Calculated properties

According to r2SCAN+rVV10, La6As5Se (space group C2/m, #12) has a real dielectric function ε_1(633 nm) of 9.5 and an imaginary part of the dielectric function at 633 nm of 7.6.
According to r²SCAN, the Zr-Cu-Zn compound ZrCu2Zn3 (space group P6_3/mmc, #194) has a real dielectric function ε_1(633 nm) of -8.1 and an imaginary part of the dielectric function at 633 nm of 19.
According to r2SCAN+rVV10, La3MgN (space group Pm-3m) has a real dielectric function ε_1(633 nm) of -6.0 and an imaginary part of the dielectric function at 633 nm of 18.
At the r²SCAN level, strontium platinum phosphide (SrPtP2) (space group Cmcm, #63) shows a real dielectric function ε_1(633 nm) of 8.6 and an imaginary part of the dielectric function at 633 nm of 11.